First-principles data

compound & space group & case & theory & remark & equilibrium activation energy Q for diffusion via Co vacancies in the Co-rich limit, measured from its lowest-energy site [eV] & Q (V_Co mechanism, equilibrium, Si-rich, from the most stable site) [eV] \\
\hline
CoSi$_{2}$ & Fm-3m & tungsten impurity atoms dissolved, rich conditions defined by equilibrium with the elemental solids or by vacancy formation energies falling to zero, other intermetallic or compound phases disregarded & optB86b-vdW on r2SCAN geometries & the same calculation in r2SCAN missed its lab check; this route is in doubt & 6.64 & 3.36 \\